Calculated properties

We ran PBEsol on HSE06 geometries on germanium at a substitutional site paired with gold at a substitutional site (Ge_Si–Au_Si) in diamond cubic silicon [Fd-3m, cubic] (charge 0, spin 3/2, about C3v symmetry, nucleus: Si with 3 Si at 2.35 Å and 1 Ge at 2.38 Å, 3.96 Å from the atom with the most spin, mean of 3 alike) (remark: the ground state is unsure; the isotropic part lacks core polarization) and found that its ²⁹Si a_iso is -3.27 MHz and its ²⁹Si dipolar hyperfine coupling T (A∥ = a_iso + 2T) is -1.43 MHz.

When Ag on Si's site in 3C-SiC [F-43m] (3C polytype, charge 0, spin 3/2, about Td symmetry, nucleus: Si with 4 C at 1.88 to 1.89 Å, 5.34 Å from the atom with the most spin, mean of 12 alike) is calculated with PBEsol on HSE06 geometries (remark: the isotropic part lacks core polarization), the ²⁹Si a_iso is 0.78 MHz and the ²⁹Si dipolar hyperfine coupling T (A∥ = a_iso + 2T) is -0.11 MHz.